ZnAlPS [R3m] was studied in r²SCAN, where its lattice thermal conductivity along a at 300 K by the Boltzmann equation in r2SCAN equals 22.69 W/(m K), its lattice thermal conductivity along b at 300 K by the Boltzmann equation in r2SCAN equals 22.69 W/(m K), its lattice thermal conductivity along c at 300 K by the Boltzmann equation in r2SCAN equals 19.49 W/(m K), its free path beyond which half of the heat is carried at 300 K by the Boltzmann equation in r2SCAN equals 158.6 nm, its mean lattice thermal conductivity with one isotope of each element at 300 K by the Boltzmann equation in r2SCAN equals 22.44 W/(m K) and its share of the heat-carrying phonons' scattering that is by four-phonon collisions at 300 K by the Boltzmann equation in r2SCAN equals 8.4 %.
Within r²SCAN, ordered Ga0.5Al0.5N [P3m1] is found to have a lattice thermal conductivity along a at 300 K by the Boltzmann equation in r2SCAN of 213.26 W/(m K), a lattice thermal conductivity along b at 300 K by the Boltzmann equation in r2SCAN of 213.26 W/(m K), a lattice thermal conductivity along c at 300 K by the Boltzmann equation in r2SCAN of 133.14 W/(m K), a free path beyond which half of the heat is carried at 300 K by the Boltzmann equation in r2SCAN of 528.3 nm, a mean lattice thermal conductivity with one isotope of each element at 300 K by the Boltzmann equation in r2SCAN of 200.01 W/(m K) and a share of the heat-carrying phonons' scattering that is by four-phonon collisions at 300 K by the Boltzmann equation in r2SCAN of 2.7 %.
Within r²SCAN, double perovskite Ba2MgWO6 [Fm-3m] is found to have a lattice thermal conductivity along a at 300 K by the Boltzmann equation in r2SCAN of 7.58 W/(m K), a lattice thermal conductivity along b at 300 K by the Boltzmann equation in r2SCAN of 7.58 W/(m K), a lattice thermal conductivity along c at 300 K by the Boltzmann equation in r2SCAN of 7.58 W/(m K), a free path beyond which half of the heat is carried at 300 K by the Boltzmann equation in r2SCAN of 38.9 nm, a mean lattice thermal conductivity with one isotope of each element at 300 K by the Boltzmann equation in r2SCAN of 7.65 W/(m K) and a share of the heat-carrying phonons' scattering that is by four-phonon collisions at 300 K by the Boltzmann equation in r2SCAN of 6.0 %.
Sc4C3 [I-43d] was studied in r²SCAN, where its lattice thermal conductivity along a at 300 K by the Boltzmann equation in r2SCAN equals 10.55 W/(m K), its lattice thermal conductivity along b at 300 K by the Boltzmann equation in r2SCAN equals 10.55 W/(m K), its lattice thermal conductivity along c at 300 K by the Boltzmann equation in r2SCAN equals 10.55 W/(m K), its free path beyond which half of the heat is carried at 300 K by the Boltzmann equation in r2SCAN equals 19.4 nm, its share of the heat-carrying phonons' scattering that is by four-phonon collisions at 300 K by the Boltzmann equation in r2SCAN equals 12.1 % and its lattice thermal conductivity in its best direction at 300 K by the Boltzmann equation in r2SCAN equals 10.55 W/(m K).
Within r²SCAN, Mg2Ge2As3P [C2] is found to have a lattice thermal conductivity along a at 300 K by the Boltzmann equation in r2SCAN of 15.20 W/(m K), a lattice thermal conductivity along b at 300 K by the Boltzmann equation in r2SCAN of 13.91 W/(m K), a lattice thermal conductivity along c at 300 K by the Boltzmann equation in r2SCAN of 13.59 W/(m K), a free path beyond which half of the heat is carried at 300 K by the Boltzmann equation in r2SCAN of 175.6 nm, a mean lattice thermal conductivity with one isotope of each element at 300 K by the Boltzmann equation in r2SCAN of 14.59 W/(m K) and a share of the heat-carrying phonons' scattering that is by four-phonon collisions at 300 K by the Boltzmann equation in r2SCAN of 7.5 %.
Within r²SCAN, Ho3ScO6 [R-3] is found to have a lattice thermal conductivity along a at 300 K by the Boltzmann equation in r2SCAN of 12.95 W/(m K), a lattice thermal conductivity along b at 300 K by the Boltzmann equation in r2SCAN of 12.95 W/(m K), a lattice thermal conductivity along c at 300 K by the Boltzmann equation in r2SCAN of 11.37 W/(m K), a free path beyond which half of the heat is carried at 300 K by the Boltzmann equation in r2SCAN of 135.0 nm, a mean lattice thermal conductivity with one isotope of each element at 300 K by the Boltzmann equation in r2SCAN of 12.42 W/(m K) and a share of the heat-carrying phonons' scattering that is by four-phonon collisions at 300 K by the Boltzmann equation in r2SCAN of 2.5 %.
Measurements on CaMgSi2O6 (C2/c) find a thermal conductivity of 4.27 W/(m K) (diopside, 293 K) and a thermal conductivity of 5.02 W/(m K) (diopside). clinopyroxene calcium magnesium metasilicate was studied in r²SCAN, where its lattice thermal conductivity along a at 300 K by the Boltzmann equation in r2SCAN equals 6.83 W/(m K), its lattice thermal conductivity along b at 300 K by the Boltzmann equation in r2SCAN equals 5.81 W/(m K), its lattice thermal conductivity along c at 300 K by the Boltzmann equation in r2SCAN equals 10.37 W/(m K), its free path beyond which half of the heat is carried at 300 K by the Boltzmann equation in r2SCAN equals 22.0 nm, its mean lattice thermal conductivity with one isotope of each element at 300 K by the Boltzmann equation in r2SCAN equals 7.81 W/(m K) and its share of the heat-carrying phonons' scattering that is by four-phonon collisions at 300 K by the Boltzmann equation in r2SCAN equals 6.5 %.
CuZn3InS5 [P1] was studied in r2SCAN+rVV10, where its lattice thermal conductivity along a at 300 K by the Boltzmann equation in r2SCAN equals 13.44 W/(m K), its lattice thermal conductivity along b at 300 K by the Boltzmann equation in r2SCAN equals 12.42 W/(m K), its lattice thermal conductivity along c at 300 K by the Boltzmann equation in r2SCAN equals 11.78 W/(m K), its free path beyond which half of the heat is carried at 300 K by the Boltzmann equation in r2SCAN equals 260.9 nm, its mean lattice thermal conductivity with one isotope of each element at 300 K by the Boltzmann equation in r2SCAN equals 12.71 W/(m K) and its share of the heat-carrying phonons' scattering that is by four-phonon collisions in r2SCAN with dispersion forces at 300 K equals 16.7 %.
Within r²SCAN, KAlTe2 [I4/mcm] is found to have a lattice thermal conductivity along a at 300 K by the Boltzmann equation in r2SCAN of 0.84 W/(m K), a lattice thermal conductivity along b at 300 K by the Boltzmann equation in r2SCAN of 0.84 W/(m K), a lattice thermal conductivity along c at 300 K by the Boltzmann equation in r2SCAN of 3.84 W/(m K), a free path beyond which half of the heat is carried at 300 K by the Boltzmann equation in r2SCAN of 10.8 nm, a mean lattice thermal conductivity with one isotope of each element at 300 K by the Boltzmann equation in r2SCAN of 1.86 W/(m K) and a share of the heat-carrying phonons' scattering that is by four-phonon collisions at 300 K by the Boltzmann equation in r2SCAN of 23.1 %.
Within r2SCAN+rVV10, SiAsS [P-1] is found to have a lattice thermal conductivity along a at 300 K by the Boltzmann equation in r2SCAN of 7.33 W/(m K), a lattice thermal conductivity along b at 300 K by the Boltzmann equation in r2SCAN of 19.61 W/(m K), a lattice thermal conductivity along c at 300 K by the Boltzmann equation in r2SCAN of 4.49 W/(m K), a free path beyond which half of the heat is carried at 300 K by the Boltzmann equation in r2SCAN of 63.4 nm, a mean lattice thermal conductivity with one isotope of each element at 300 K by the Boltzmann equation in r2SCAN of 9.54 W/(m K) and a share of the heat-carrying phonons' scattering that is by four-phonon collisions at 300 K by the Boltzmann equation in r2SCAN of 10.3 %.
Within r2SCAN+rVV10, BaCaSn [Pnma] is found to have a lattice thermal conductivity along a at 300 K by the Boltzmann equation in r2SCAN of 1.63 W/(m K), a lattice thermal conductivity along b at 300 K by the Boltzmann equation in r2SCAN of 1.98 W/(m K), a lattice thermal conductivity along c at 300 K by the Boltzmann equation in r2SCAN of 1.66 W/(m K), a free path beyond which half of the heat is carried at 300 K by the Boltzmann equation in r2SCAN of 27.9 nm, a mean lattice thermal conductivity with one isotope of each element at 300 K by the Boltzmann equation in r2SCAN of 1.78 W/(m K) and a share of the heat-carrying phonons' scattering that is by four-phonon collisions in r2SCAN with dispersion forces at 300 K of 10.2 %.
Within r²SCAN, MgBeSn2P4 [I-4] is found to have a lattice thermal conductivity along a at 300 K by the Boltzmann equation in r2SCAN of 20.93 W/(m K), a lattice thermal conductivity along b at 300 K by the Boltzmann equation in r2SCAN of 20.93 W/(m K), a lattice thermal conductivity along c at 300 K by the Boltzmann equation in r2SCAN of 20.09 W/(m K), a free path beyond which half of the heat is carried at 300 K by the Boltzmann equation in r2SCAN of 281.4 nm, a mean lattice thermal conductivity with one isotope of each element at 300 K by the Boltzmann equation in r2SCAN of 22.52 W/(m K) and a share of the heat-carrying phonons' scattering that is by four-phonon collisions at 300 K by the Boltzmann equation in r2SCAN of 6.1 %.
When Al0.5Ga0.5As (alloy, F-43m) is measured, the thermal conductivity is 11 W/(m K) (alloy). CuPt-ordered GaAlAs2 [R3m] was studied in r²SCAN, where its lattice thermal conductivity along a at 300 K by the Boltzmann equation in r2SCAN equals 46.24 W/(m K), its lattice thermal conductivity along b at 300 K by the Boltzmann equation in r2SCAN equals 46.24 W/(m K), its lattice thermal conductivity along c at 300 K by the Boltzmann equation in r2SCAN equals 39.25 W/(m K), its free path beyond which half of the heat is carried at 300 K by the Boltzmann equation in r2SCAN equals 187.1 nm, its mean lattice thermal conductivity with one isotope of each element at 300 K by the Boltzmann equation in r2SCAN equals 44.79 W/(m K) and its share of the heat-carrying phonons' scattering that is by four-phonon collisions at 300 K by the Boltzmann equation in r2SCAN equals 10.0 %.
CdIn2GeN4 [I-42m] was studied in r2SCAN+rVV10, where its lattice thermal conductivity along a at 300 K by the Boltzmann equation in r2SCAN equals 37.99 W/(m K), its lattice thermal conductivity along b at 300 K by the Boltzmann equation in r2SCAN equals 37.99 W/(m K), its lattice thermal conductivity along c at 300 K by the Boltzmann equation in r2SCAN equals 33.64 W/(m K), its free path beyond which half of the heat is carried at 300 K by the Boltzmann equation in r2SCAN equals 230.6 nm, its mean lattice thermal conductivity with one isotope of each element at 300 K by the Boltzmann equation in r2SCAN equals 38.57 W/(m K) and its share of the heat-carrying phonons' scattering that is by four-phonon collisions at 300 K by the Boltzmann equation in r2SCAN equals 5.7 %.
Li2CdO2 [P-3m1] was studied in r²SCAN, where its lattice thermal conductivity along a at 300 K by the Boltzmann equation in r2SCAN equals 7.16 W/(m K), its lattice thermal conductivity along b at 300 K by the Boltzmann equation in r2SCAN equals 7.16 W/(m K), its lattice thermal conductivity along c at 300 K by the Boltzmann equation in r2SCAN equals 5.46 W/(m K), its free path beyond which half of the heat is carried at 300 K by the Boltzmann equation in r2SCAN equals 32.5 nm, its mean lattice thermal conductivity with one isotope of each element at 300 K by the Boltzmann equation in r2SCAN equals 6.68 W/(m K) and its share of the heat-carrying phonons' scattering that is by four-phonon collisions at 300 K by the Boltzmann equation in r2SCAN equals 7.1 %.
Within r2SCAN+rVV10, AgCdInSe3 [Cm] is found to have a lattice thermal conductivity along a at 300 K by the Boltzmann equation in r2SCAN of 0.68 W/(m K), a lattice thermal conductivity along b at 300 K by the Boltzmann equation in r2SCAN of 1.04 W/(m K), a lattice thermal conductivity along c at 300 K by the Boltzmann equation in r2SCAN of 0.71 W/(m K), a free path beyond which half of the heat is carried at 300 K by the Boltzmann equation in r2SCAN of 6.2 nm, a mean lattice thermal conductivity with one isotope of each element at 300 K by the Boltzmann equation in r2SCAN of 0.81 W/(m K) and a share of the heat-carrying phonons' scattering that is by four-phonon collisions at 300 K by the Boltzmann equation in r2SCAN of 41.2 %.
Within r2SCAN+rVV10, CdZnSeS [R3m] is found to have a lattice thermal conductivity along a at 300 K by the Boltzmann equation in r2SCAN of 5.03 W/(m K), a lattice thermal conductivity along b at 300 K by the Boltzmann equation in r2SCAN of 5.03 W/(m K), a lattice thermal conductivity along c at 300 K by the Boltzmann equation in r2SCAN of 5.45 W/(m K), a free path beyond which half of the heat is carried at 300 K by the Boltzmann equation in r2SCAN of 78.0 nm, a mean lattice thermal conductivity with one isotope of each element at 300 K by the Boltzmann equation in r2SCAN of 5.27 W/(m K) and a share of the heat-carrying phonons' scattering that is by four-phonon collisions at 300 K by the Boltzmann equation in r2SCAN of 24.2 %.
Within r²SCAN, OsP4 (osmium tetraphosphide) [P2_1/c] is found to have a lattice thermal conductivity along a at 300 K by the Boltzmann equation in r2SCAN of 26.21 W/(m K), a lattice thermal conductivity along b at 300 K by the Boltzmann equation in r2SCAN of 20.99 W/(m K), a lattice thermal conductivity along c at 300 K by the Boltzmann equation in r2SCAN of 26.50 W/(m K), a free path beyond which half of the heat is carried at 300 K by the Boltzmann equation in r2SCAN of 200.0 nm, a mean lattice thermal conductivity with one isotope of each element at 300 K by the Boltzmann equation in r2SCAN of 25.00 W/(m K) and a share of the heat-carrying phonons' scattering that is by four-phonon collisions at 300 K by the Boltzmann equation in r2SCAN of 1.2 %.
Ba3Lu4O9 [R3] was studied in r²SCAN, where its lattice thermal conductivity along a at 300 K by the Boltzmann equation in r2SCAN equals 1.51 W/(m K), its lattice thermal conductivity along b at 300 K by the Boltzmann equation in r2SCAN equals 1.51 W/(m K), its lattice thermal conductivity along c at 300 K by the Boltzmann equation in r2SCAN equals 1.62 W/(m K), its free path beyond which half of the heat is carried at 300 K by the Boltzmann equation in r2SCAN equals 6.3 nm, its mean lattice thermal conductivity with one isotope of each element at 300 K by the Boltzmann equation in r2SCAN equals 1.55 W/(m K) and its share of the heat-carrying phonons' scattering that is by four-phonon collisions at 300 K by the Boltzmann equation in r2SCAN equals 8.5 %.
Within r2SCAN+rVV10, ordered CdSe0.8S0.2 [P3m1] is found to have a lattice thermal conductivity along a at 300 K by the Boltzmann equation in r2SCAN of 4.78 W/(m K), a lattice thermal conductivity along b at 300 K by the Boltzmann equation in r2SCAN of 4.78 W/(m K), a lattice thermal conductivity along c at 300 K by the Boltzmann equation in r2SCAN of 3.84 W/(m K), a free path beyond which half of the heat is carried at 300 K by the Boltzmann equation in r2SCAN of 94.0 nm, a mean lattice thermal conductivity with one isotope of each element at 300 K by the Boltzmann equation in r2SCAN of 4.56 W/(m K) and a share of the heat-carrying phonons' scattering that is by four-phonon collisions at 300 K by the Boltzmann equation in r2SCAN of 40.7 %.
When GaN (P63mc) is measured, the thermal conductivity is 2 W/(cm K) (single crystal, 1e+18 carriers per cm³, in the basal plane, 298 K, n-type, laser flash) and the thermal conductivity is 225 W/(m K) (wurtzite, along c, low defect density, natural isotopes). wurtzite gallium nitride [P6_3mc] was studied in r²SCAN, where its lattice thermal conductivity along a at 300 K by the Boltzmann equation in r2SCAN equals 229.96 W/(m K), its lattice thermal conductivity along b at 300 K by the Boltzmann equation in r2SCAN equals 229.96 W/(m K), its lattice thermal conductivity along c at 300 K by the Boltzmann equation in r2SCAN equals 231.70 W/(m K), its free path beyond which half of the heat is carried at 300 K by the Boltzmann equation in r2SCAN equals 357.5 nm, its mean lattice thermal conductivity with one isotope of each element at 300 K by the Boltzmann equation in r2SCAN equals 314.72 W/(m K) and its share of the heat-carrying phonons' scattering that is by four-phonon collisions at 300 K by the Boltzmann equation in r2SCAN equals 5.7 %.
SrGeN [P4/nmm] was studied in r²SCAN (remark: without scattering by electrons; metallic, and in good metals electrons carry most of the heat; the lattice part leaves out scattering by electrons, so may be too high), where its lattice thermal conductivity along a at 300 K by the Boltzmann equation in r2SCAN equals 3.90 W/(m K), its lattice thermal conductivity along b at 300 K by the Boltzmann equation in r2SCAN equals 3.90 W/(m K), its lattice thermal conductivity along c at 300 K by the Boltzmann equation in r2SCAN equals 4.33 W/(m K), its mean lattice thermal conductivity with one isotope of each element at 300 K by the Boltzmann equation in r2SCAN equals 4.12 W/(m K) and its lattice thermal conductivity in its best direction at 300 K by the Boltzmann equation in r2SCAN equals 4.33 W/(m K).
Within r²SCAN, Ba2UO5 [C2/c] is found to have a lattice thermal conductivity along a at 300 K by the Boltzmann equation in r2SCAN of 3.36 W/(m K), a lattice thermal conductivity along b at 300 K by the Boltzmann equation in r2SCAN of 3.46 W/(m K), a lattice thermal conductivity along c at 300 K by the Boltzmann equation in r2SCAN of 4.09 W/(m K), a free path beyond which half of the heat is carried at 300 K by the Boltzmann equation in r2SCAN of 30.4 nm, a mean lattice thermal conductivity with one isotope of each element at 300 K by the Boltzmann equation in r2SCAN of 3.61 W/(m K) and a share of the heat-carrying phonons' scattering that is by four-phonon collisions at 300 K by the Boltzmann equation in r2SCAN of 5.2 %.
Cu2MgSnTe4 [I-42m] was studied in r²SCAN, where its lattice thermal conductivity along a at 300 K by the Boltzmann equation in r2SCAN equals 6.44 W/(m K), its lattice thermal conductivity along b at 300 K by the Boltzmann equation in r2SCAN equals 6.44 W/(m K), its lattice thermal conductivity along c at 300 K by the Boltzmann equation in r2SCAN equals 5.32 W/(m K), its free path beyond which half of the heat is carried at 300 K by the Boltzmann equation in r2SCAN equals 112.5 nm, its mean lattice thermal conductivity with one isotope of each element at 300 K by the Boltzmann equation in r2SCAN equals 6.17 W/(m K) and its share of the heat-carrying phonons' scattering that is by four-phonon collisions at 300 K by the Boltzmann equation in r2SCAN equals 17.7 %.
In experiments on B6As (R-3m), the thermal conductivity is 1.2 W/(cm K), or 120 W/(m K) (rhombohedral) and the thermal conductivity is 1.2 W/(cm K) (boron carbide type, rhombohedral, 300 K, crystal orientation not reported). Within r²SCAN, B6As [R-3m] is found to have a lattice thermal conductivity along a at 300 K by the Boltzmann equation in r2SCAN of 147.90 W/(m K), a lattice thermal conductivity along b at 300 K by the Boltzmann equation in r2SCAN of 147.90 W/(m K), a lattice thermal conductivity along c at 300 K by the Boltzmann equation in r2SCAN of 121.77 W/(m K), a free path beyond which half of the heat is carried at 300 K by the Boltzmann equation in r2SCAN of 546.3 nm, a mean lattice thermal conductivity with one isotope of each element at 300 K by the Boltzmann equation in r2SCAN of 150.35 W/(m K) and a share of the heat-carrying phonons' scattering that is by four-phonon collisions at 300 K by the Boltzmann equation in r2SCAN of 1.0 %.
BaPdS2 [Cmcm] was studied in r²SCAN, where its lattice thermal conductivity along a at 300 K by the Boltzmann equation in r2SCAN equals 1.26 W/(m K), its lattice thermal conductivity along b at 300 K by the Boltzmann equation in r2SCAN equals 1.29 W/(m K), its lattice thermal conductivity along c at 300 K by the Boltzmann equation in r2SCAN equals 2.32 W/(m K), its free path beyond which half of the heat is carried at 300 K by the Boltzmann equation in r2SCAN equals 5.6 nm, its mean lattice thermal conductivity with one isotope of each element at 300 K by the Boltzmann equation in r2SCAN equals 1.64 W/(m K) and its share of the heat-carrying phonons' scattering that is by four-phonon collisions at 300 K by the Boltzmann equation in r2SCAN equals 21.2 %.
Within r²SCAN, Cu4ZrSe4 [I-42m] is found to have a lattice thermal conductivity along a at 300 K by the Boltzmann equation in r2SCAN of 2.11 W/(m K), a lattice thermal conductivity along b at 300 K by the Boltzmann equation in r2SCAN of 2.11 W/(m K), a lattice thermal conductivity along c at 300 K by the Boltzmann equation in r2SCAN of 1.60 W/(m K), a free path beyond which half of the heat is carried at 300 K by the Boltzmann equation in r2SCAN of 60.5 nm, a mean lattice thermal conductivity with one isotope of each element at 300 K by the Boltzmann equation in r2SCAN of 1.95 W/(m K) and a share of the heat-carrying phonons' scattering that is by four-phonon collisions at 300 K by the Boltzmann equation in r2SCAN of 9.9 %.
Within r²SCAN, scheelite-type scandium vanadate is found to have a lattice thermal conductivity along a at 300 K by the Boltzmann equation in r2SCAN of 6.10 W/(m K), a lattice thermal conductivity along b at 300 K by the Boltzmann equation in r2SCAN of 6.10 W/(m K), a lattice thermal conductivity along c at 300 K by the Boltzmann equation in r2SCAN of 4.17 W/(m K), a free path beyond which half of the heat is carried at 300 K by the Boltzmann equation in r2SCAN of 7.6 nm, a mean lattice thermal conductivity with one isotope of each element at 300 K by the Boltzmann equation in r2SCAN of 5.46 W/(m K) and a share of the heat-carrying phonons' scattering that is by four-phonon collisions at 300 K by the Boltzmann equation in r2SCAN of 4.2 %.
DySbTe3 [R3m] was studied in r2SCAN+rVV10, where its lattice thermal conductivity along a at 300 K by the Boltzmann equation in r2SCAN equals 2.95 W/(m K), its lattice thermal conductivity along b at 300 K by the Boltzmann equation in r2SCAN equals 2.95 W/(m K), its lattice thermal conductivity along c at 300 K by the Boltzmann equation in r2SCAN equals 0.95 W/(m K), its free path beyond which half of the heat is carried at 300 K by the Boltzmann equation in r2SCAN equals 31.1 nm, its mean lattice thermal conductivity with one isotope of each element at 300 K by the Boltzmann equation in r2SCAN equals 2.31 W/(m K) and its share of the heat-carrying phonons' scattering that is by four-phonon collisions at 300 K by the Boltzmann equation in r2SCAN equals 6.7 %.
Within r²SCAN, Mg8ZnN6 [P6_3/mcm] is found to have a lattice thermal conductivity along a at 300 K by the Boltzmann equation in r2SCAN of 5.82 W/(m K), a lattice thermal conductivity along b at 300 K by the Boltzmann equation in r2SCAN of 5.82 W/(m K), a lattice thermal conductivity along c at 300 K by the Boltzmann equation in r2SCAN of 8.38 W/(m K), a free path beyond which half of the heat is carried at 300 K by the Boltzmann equation in r2SCAN of 39.5 nm, a mean lattice thermal conductivity with one isotope of each element at 300 K by the Boltzmann equation in r2SCAN of 6.83 W/(m K) and a share of the heat-carrying phonons' scattering that is by four-phonon collisions at 300 K by the Boltzmann equation in r2SCAN of 5.1 %.
Within r²SCAN, CaFeO4 (calcium ferrate(VI)) [I4_1/a] (remark: without scattering by spins) is found to have a lattice thermal conductivity along a at 300 K by the Boltzmann equation in r2SCAN of 3.56 W/(m K), a lattice thermal conductivity along b at 300 K by the Boltzmann equation in r2SCAN of 3.56 W/(m K), a lattice thermal conductivity along c at 300 K by the Boltzmann equation in r2SCAN of 2.22 W/(m K), a mean lattice thermal conductivity with one isotope of each element at 300 K by the Boltzmann equation in r2SCAN of 3.13 W/(m K) and a lattice thermal conductivity in its best direction at 300 K by the Boltzmann equation in r2SCAN of 3.56 W/(m K).
Within r²SCAN, NaCl-type barium telluride is found to have a lattice thermal conductivity along a at 300 K by the Boltzmann equation in r2SCAN of 8.36 W/(m K), a lattice thermal conductivity along b at 300 K by the Boltzmann equation in r2SCAN of 8.36 W/(m K), a lattice thermal conductivity along c at 300 K by the Boltzmann equation in r2SCAN of 8.36 W/(m K), a free path beyond which half of the heat is carried at 300 K by the Boltzmann equation in r2SCAN of 38.3 nm, a mean lattice thermal conductivity with one isotope of each element at 300 K by the Boltzmann equation in r2SCAN of 8.58 W/(m K) and a share of the heat-carrying phonons' scattering that is by four-phonon collisions in r2SCAN at 300 K of 21.71 %.